Simulation summary

Crystal; Symmetry; Functional; Volume [Å^3/atom]
intermetallic LiCa2Zn; Pmma, #51; r2SCAN; 29.1